DFT results

Formula	Case	Method	Remark	Result
N2O adsorbed on GaN(0001), with OH on three in four of the top Ga atoms and H2O on the rest	coverage 0.95 per nm², intact	r2SCAN+rVV10	the slab has an unscreened polarization field; the surface is metastable, as it has a lower form	shortest H···N hydrogen-bond distance (surface O-H donor) 2.19 Å; maximum change in N–O bond length upon adsorption -0.004 Å; largest change in N-N bond length on adsorption -0.001 Å
acetic acid adsorbed on α-cristobalite SiO2(101) with 4.9 Cl per nm²	molecular adsorbate, areal density 0.61 nm⁻²	r2SCAN+rVV10	-	closest H···Cl hydrogen-bonding contact, adsorbate O-H as donor 2.51 Å; maximum change in C–O bond length upon adsorption -0.012 Å; maximum change in O–H bond length upon adsorption 0.004 Å; largest change in C-C bond length on adsorption -0.002 Å
EtSH adsorbed on GaAs(110), with one OH on each top Ga and one H on each top As	molecular adsorbate, areal density 0.74 nm⁻²	r2SCAN+rVV10	the surface is metastable, as it has a lower form; at best metastable, as a reacted form is lower in r2SCAN+rVV10	closest H···O hydrogen-bonding contact, adsorbate S-H as donor 1.99 Å; maximum change in S–H bond length upon adsorption 0.015 Å